| Compound | Space group | System | Method | DOS within ~0.2 eV of E$_F$ [states/eV per atom] |
|---|---|---|---|---|
| (10-11)-oriented rhombohedral intermetallic Ta$_2$W$_3$Mo$_2$ surface | No. 166 | 11.4 Å thick layer | MS1 | 0.707 |
| (010)-oriented monoclinic Zr$_8$CN$_2$ surface | No. 12 | 11.5 Å thick layer | r²SCAN+D3(BJ) | 0.778 |